Ti2ZrNbSi4 (Pm) by PET-OMat-S (machine-learned potential) => arithmetic mean of the Voigt and Reuss shear moduli 98.04 GPa, Young's modulus E in the Hill approximation 241.8 GPa
MoS$_2$Te$_2$W (P$\bar{6}$m2) by r2SCAN+rVV10 (remark: doubtful) => arithmetic mean of the Voigt and Reuss shear moduli 26.11 GPa, Young's modulus E in the Hill approximation 66.11 GPa, elastic stiffness constant C$_{11}$ 130.8 GPa, elastic stiffness constant C$_{12}$ 65.72 GPa, elastic stiffness constant C$_{13}$ 14.23 GPa, elastic stiffness constant C$_{33}$ 48.90 GPa
HgMnS2 (Cm) by MACE-MPA-0 (machine-learned potential) => arithmetic mean of the Voigt and Reuss shear moduli 12.69 GPa, Young's modulus E in the Hill approximation 34.89 GPa, ν$_{VRH}$ 0.375, speed of sound (longitudinal, polycrystalline) 3.437 km/s, polycrystalline transverse sound velocity 1.537 km/s, Debye characteristic temperature from elastic data 177.2 K
CuNi$_3$TaW (R3m) by MACE-MPA-0 (machine-learned potential) => arithmetic mean of the Voigt and Reuss shear moduli 106.4 GPa, Young's modulus E in the Hill approximation 279.4 GPa, elastic stiffness constant C$_{11}$ 414.4 GPa, elastic stiffness constant C$_{12}$ 175.8 GPa, elastic stiffness constant C$_{13}$ 168.4 GPa, elastic stiffness constant C$_{33}$ 396.9 GPa